Simulation summary

1. low-density amorphous InGaZnO4 (4.75 g/cm³), H atom (neighbours Ga at 1.62 Å (which has 3 O), In at 2.19 Å (3 O); nearest O at 2.70 and 2.83 Å) at an O vacancy holding one H (charge 0; as H on metal; the missing O was bonded to 1 In, 1 Ga and 1 Zn; nearest metals In at 1.8 Å, Zn at 2.0 Å, Ga at 2.3 Å, In at 3.7 Å and Zn at 4.1 Å): r2SCAN (remark: not checked against measurements; a learned potential made the glass; this form is never the stable one in HSE06) Fermi contact term of the ¹H hyperfine interaction 114 MHz, smallest-magnitude principal value of the ¹H hyperfine tensor 104 MHz, intermediate-magnitude principal value of the ¹H hyperfine tensor 104 MHz, largest-magnitude principal value of the ¹H hyperfine tensor 133 MHz